r²SCAN+U predicts that MgCoMn₃O₈ (C2/m) has a volume of 10.8 Å³/atom.
r²SCAN gives LaP₂ (P2₁/c) a distance to the next valence band of 0.54 eV.